ScPt2Sn (Fm-3m) (r2SCAN structure) was studied in r2SCAN + SOC + Boltzmann transport with a constant relaxation time (remark: the same calculation in r2SCAN missed its lab check on Hall coefficients for a constant mean free path; the lattice has imaginary phonons at 295 K in one or more functionals), where its ordinary low-field Hall coefficient R_H at 295 K (negative for electrons) equals 0.776 ×10⁻¹⁰ m³/C. single Bi atom on freestanding pristine monolayer 1T-HfSe₂ (activated state for permeation through the membrane) was studied in r2SCAN+rVV10 (remark: the spin state depends on the k-mesh), where its Hirshfeld atomic spin moment, Bi equals 0.05 μ_B and its total magnetisation equals 1 μ_B.